Simulation summary

| compound | space group | system | theory | remark | result |
|---|---|---|---|---|---|
| 4H-SiC | - | arsenic-on-silicon substitution next to a carbon vacancy, 4H polytype, charge +2, spin 1/2, on the hexagonal site of C and the hexagonal site of Si, about C3v symmetry, nucleus: C with 3 Si at 1.89 to 1.90 Å and 1 As at 1.95 Å, 1.95 Å from the atom with the most spin, mean of 3 alike | HSE06 | - | A_iso(¹³C) 14.4 MHz; dipolar ¹³C hyperfine coupling constant T (A∥ = a_iso + 2T) 5.06 MHz; Voronoi spin population of the atom 0.048 electrons; spin-up minus spin-down s occupation in the atom's PAW sphere 0.003 electrons; integrated p spin density inside the atomic PAW sphere 0.024 electrons |
| C | Fd-3m | B on C's site next to a vacancy of C, charge 0, spin 1/2, about Cs symmetry, nucleus: C with 4 C at 1.51 to 1.56 Å, 1.51 Å from the atom with the most spin, mean of 2 alike | DD-PBE0 on HSE06 geometries | may be spin-contaminated | A_iso(¹³C) -13.6 MHz; dipolar ¹³C hyperfine coupling constant T (A∥ = a_iso + 2T) 1.36 MHz; Voronoi spin population of the atom 0.000 electrons |